{"compound": "GaSrSi", "space_group": "I4_1md", "system": "substitutional sodium on the strontium site (Na_Sr), 1-in-10 replacement", "method": "HSE06", "electronic density of states near the Fermi level (within about 0.4 eV) [states/eV per atom]": 0.344}
{"compound": "Ga3AgCa2Ge4", "space_group": "C222", "method": "HSE06", "electronic density of states near the Fermi level (within about 0.4 eV) [states/eV per atom]": 0.242}
{"compound": "Pt2NiCu9", "space_group": "P-3m1", "system": "Ga substituting for Pt, 1 in 6", "method": "PBEsol", "electronic density of states near the Fermi level (within about 0.4 eV) [states/eV per atom]": 0.437}
{"compound": "ZnScY2", "space_group": "P4mm", "system": "neutral carbon interstitial defect (C_i), cell size N_atoms = 32", "method": "N12", "electronic density of states near the Fermi level (within about 0.4 eV) [states/eV per atom]": 1.236}